Y3Fe4Ga4 in I-43m by HSE12 -> net magnetic moment 1.0 μB/atom
BiAgCsCl6(100) slab in C2, d_slab = 10.7 Å by GGA-PBEsol (remark: doubtful: the average over energy may be far from the value at the Fermi level itself, and can even change the other way) -> density of states within about 0.2 eV of the Fermi level 0.433 states/eV per atom
CoMn3V2Si2 in R3m, Ga substitutional on Co, substituted fraction x = 1/4 by GGA-PBEsol -> density of states within about 0.4 eV of the Fermi level 0.558 states/eV per atom
A15 V3Pd in Pm-3n, As substituting for Pd, 1 in 8 by r²SCAN -> substitution energy -1.7 eV